Q: What does PBEsol give for rutile niobium dioxide (under an applied pressure of 2.5 GPa)?
A: The calculated band gap Eg is 0.0 eV.
Measurements on NbO2 (I41/a) at ambient pressure find a band gap of 0.88 eV.